{"compound": "CuGaSTe", "space_group": "I212121", "method": "DFT-r2SCAN", "conduction-band effective mass [m₀]": 0.14}
{"compound": "La3Pd5", "space_group": "Cmcm", "method": "DFT-r2SCAN", "nearest-neighbour Pd–Pd distance [Å]": 2.77, "distance between the nearest lanthanum and palladium atoms [Å]": 2.88}
{"compound": "Ag2Cl6CsY", "space_group": "R3", "method": "r²SCAN+rVV10", "distance between the nearest yttrium and chlorine atoms [Å]": 2.64, "distance between the nearest silver and chlorine atoms [Å]": 2.70, "distance between the nearest cesium and chlorine atoms [Å]": 3.34}
{"compound": "KMgH2F", "space_group": "P4/mmm", "method": "DFT-r2SCAN", "mn* parallel to the (001) plane [m₀]": 0.38, "me* along c [m₀]": 0.72}